Computed values

At the DFT (r2SCAN) level, CoNiGe2 (space group Pmn21) (+4.5% shear strain between [001] and [010]) shows a density of states within about 0.2 eV of the Fermi energy of 0.325 states/eV per atom, a strain energy E$_s$ of 10.85 meV atom⁻¹ and a stress in shear of 5.888 GPa.
At the DFT-PBE level, NbTi (space group Pm-3m) shows an average volume per atom of 17.4 A^3/atom.
According to DFT-PBE, NaLiPdH$_4$ (space group I-4m2) has a formation energy per atom of -0.25 eV/atom.
According to DFT-PBEsol, Zn2GeSiN4 (space group Pc) (-1.2% uniaxial strain along [001]) has a calculated minimum direct band gap of 2.583 eV.
At the DFT-PBEsol level, ordered NiGe$_{0.5}$Si$_{0.5}$ (space group P2$_1$/m) (+2% biaxial strain in the (001) plane) shows a longest Ge bond length in the first coordination shell of 2.831 Å and a perpendicular strain ε$_⊥$ along the (001) normal of -2.129 %.
At the r2SCAN0 level, a freestanding sheet of MnBr$_2$ (+1% biaxial strain in its plane) shows a maximum atom-resolved spin moment of 4.624 Bohr magnetons.
At the DFT (LDA) level, Sn$_2$OF$_2$ (space group C2/m) (+1% biaxial strain in the (001) plane, other dimensions held) (remark: doubtful: the k-points may have missed a band edge, or a crossing of bands) shows a harmonic mean of the directional hole effective masses of 1.046 m0.
At the rev-vdW-DF2 level, Sc$_2$BiO$_4$Cl (space group P4/mmm) shows a calculated band gap of 2.28 eV.
According to CHGNet 0.3.0 (machine-learned potential), ScGaO$_3$ (space group R32) (+2% biaxial strain in the (0001) plane) has an average volume per atom of 11.2 A^3/atom.
According to DFT-PBE, CsLiZnF$_4$ (space group P4/mmm) has a harmonic mean of the directional hole effective masses of 1.808 m0.
According to HSE06@PBE, Ga$_5$AlN$_6$ (space group P31m) (+3% biaxial strain in the (0001) plane) has a calculated minimum direct band gap of 3.115 eV.
At the DFT-PBEsol level, Sr2ZnWO6 (space group P21/c) (+1.5% uniaxial strain along [010], other dimensions held) shows an average nearest-neighbor distance of 2.063 Å, a minimum first-shell distance around W of 1.928 Å and a longest W bond length in the first coordination shell of 1.934 Å.